Simulation summary

Crystal; Symmetry; System; Theory; Remark; Result
Mg/Mo co-doped rocksalt GaN with 6.25% Mg and 2.08% Mo on the cation sites; -; zero pressure, one Ga44Mg3MoN48 SQS; HSE06 on r2SCAN+rVV10 geometries; not checked against measurements; "VBO vs. wurtzite phase, anion-site alignment -0.03 eV; conduction band minimum relative to that of the wurtzite phase, anion-aligned 0.04 eV"
Ru45Si30N25 with an amorphous structure; -; formed by rapid cooling of the melt; DFT (PBEsol); "its elements have begun to separate, so it may depend on the cell's size; not fully relaxed; a learned potential made the glass"; mass density ρ 7.68 g/cm^3
WS2 multilayer (5 layers, AbA/BcB/AbA/BaB/CbC stacking, bottom to top); -; stacking order: bottom → top, anions: uppercase; rev-vdW-DF2; "not checked against measurements; this method probably binds layers somewhat too strongly"; binding energy per interface between layers 22.63 meV/Å²
the aqueous cleavage of the Si-N bond of SiF3-NHSiH3 (a cluster model of silicon nitride) by H3PO4; -; 1 further explicit water, etchant at 1 mol/L, associative path; ωB97M-V/SMD//B3LYP-D4; this method missed its lab check; "ΔG(separated reactants → reactant complex) at 25 °C 22.2 kJ mol⁻¹; Gibbs free energy of the first transition state (Si-O bond formation) relative to the separated reactants at 25 °C 28.6 kJ mol⁻¹; Gibbs free energy at 25 °C of adduct intermediate Int1 referenced to the infinitely separated reactants 7.8 kJ mol⁻¹; ΔG of TS2 vs. separated reactants (H transfer, 25 °C) 24.1 kJ mol⁻¹; ΔG of the second intermediate vs. separated reactants (adduct, 25 °C) -11.2 kJ mol⁻¹; Gibbs free energy of TS3 (Si-O bond formation) relative to the separated reactants at 25 °C 1.3 kJ mol⁻¹"
hydroxylated anatase TiO2(001), with 4.7 terminal OH per nm²; -; C atom (bonded to 2 O and C) of intact adsorbed EtCOOH, coverage 0.78 per nm²; PBEsol ΔSCF on r2SCAN+rVV10 geometries; "the real surface's full reconstruction is left out; less sure, as electrons probably drifted into a level that the hole pulls down"; BE(C 1s) relative to E_vac of the surface prior to adsorption (single-line experimental calibration) 294.44 eV
amorphous multicomponent oxide with In, Ga and Zn cations in a mole ratio of 1:3:6; -; "O atom (neighbours Zn at 1.92 Å (which has 3 O), Zn at 1.99 Å (3 O), Zn at 2.01 Å (4 O), Zn at 2.09 Å (4 O); 2.86 Å from the defect) at an O vacancy holding one H (charge -1; as H on metal; the missing O was bonded to 1 Ga and 2 Zn; nearest metals Ga at 1.8 Å, Zn at 1.9 Å, Zn at 2.5 Å, Ga at 2.9 Å and Zn at 3.4 Å)"; r2SCAN ΔSCF; "not checked against measurements; a learned potential made the glass; it may ionize in a larger cell; metals trap two of the electrons, and in HSE06 such forms are almost never as stable as charge +1; without the cell's charged background, about 0.2 eV higher per unit of positive charge"; E_B(O 1s) − ⟨E_B(O 1s, defect-free film)⟩ 0.01 eV
dissociation step *RhCl(PF3)2 → *RhCl(PF3) + *PF3 on the (100) facet of Rh; -; -; optB88-vdW//rev-vdW-DF2; "the same calculation in rev-vdW-DF2 missed its lab check; a bond is so stretched that an adsorbate may be little more than its pieces; it probably has a faster way to split"; intrinsic activation energy of the surface step, from the adsorbed reactant 0.05 eV
diamond cubic Si; Fd-3m; interstitial C, charge +1, 1 unpaired electron; r2SCAN + T-matrix; "not checked against measurements; leaves out scattering by the defect's spin or reorientation"; lowest resonance frequency in phonon scattering from the phase shifts, including broad resonances 2.7 THz
Ru; P63/mmc; O-S pair (interstitial O and S on Ru's site), 96-site supercell, 2.07 Å apart, sharing no host neighbours, O beside 3 Ru; DFT (r2SCAN); "not checked against measurements; the interaction reaches far, so further shells and periodic images may matter"; binding energy (positive for attraction) 1.249 eV
amorphous Ga-Zn-O with Ga:Zn = 1:1; -; "O atom (bonded to 2 Ga and 2 Zn; 3.29 Å from the defect) at an O vacancy (charge 0; the missing O was bonded to 2 Ga and 1 Zn; nearest metals Ga at 1.4 Å, Zn at 1.8 Å, Ga at 2.0 Å, Zn at 3.1 Å and Zn at 3.2 Å)"; LAK on r2SCAN geometries; "such values missed their lab check; a learned potential made the glass"; ¹⁷O quadrupolar coupling constant C_Q 2.37 MHz
rutile SnO2; P4_2/mnm, #136; niobium–vacancy defect pair (Nb_Sn–V_Sn), charge -2, spin 1/2, about C1 symmetry, nucleus: Nb with 6 O at 1.80 to 2.17 Å, part of the defect, 5.02 Å from the atom with the most spin; PBEsol on HSE06 geometries; transition-metal guests' couplings missed their lab check; "A_iso(⁹³Nb) -0.41 MHz; axial part (A∥ − A_iso)/2 of the niobium-93 hyperfine tensor 0.13 MHz"
hydroxylated m-ZrO2(-111) slab with 4.5 bridge-bonded OH per nm² of surface; -; "surface Zr atom (bonded to 6 O, and to Cl of the adsorbate; 1.6 Å below the adsorbate-free surface's top heavy atom; one of 2 alike) beside intact adsorbed BCl3, 0.75 nm⁻² coverage"; PBEsol ΔSCF on r2SCAN+rVV10 geometries; "its lab check passed, but had no case like this; a bond of the surface opens; less sure for a transition metal in a compound"; binding energy offset of the zirconium 3d5/2 photoemission peak from the substrate's own peak 0.19 eV